Computed values

1. TiNbIr2SiGe in P-6m2, No. 187, 2 + 2 superlattice: DFT (PBEsol) bulk modulus B 235 GPa
2. Mg2RuAg in P4/mmm: PET-OMAD-S (machine-learned potential) bulk modulus B 101 GPa
3. SrCaMo2O8 in I-4, No. 82, 1 + 1 superlattice: PET-OMAD-S+D3(BJ) (machine-learned potential) bulk modulus B 81 GPa
4. In2Se2TeS in C2/m, No. 12, 2 + 2 superlattice: PET-MAD-S 1.6 (machine-learned potential) bulk modulus B 32 GPa